Simulation summary

NiAl (110) surface, bare before adsorption, with 8.7 × 10¹⁴ Br atoms/cm² adsorbed, 0.92 nm² cell / r2SCAN+rVV10 (remark: from a provisional projection) / mean Br-Ni ICOHP (added Br bonded to 2 Al and 1 Ni) -1.12 eV / mean Br-Ni bond order ICOBI (added Br bonded to 2 Al and 1 Ni) 0.20 / mean Br-Al ICOHP (added Br bonded to 2 Al and 1 Ni) -2.69 eV / mean Br-Al bond order ICOBI (added Br bonded to 2 Al and 1 Ni) 0.37